Simulation summary

With rMS-RPBEl, we obtain for ScCoFeGe2 (space group #119) ((001)-plane biaxial strain: -0.75%) a V/N of 15 Å^3/atom.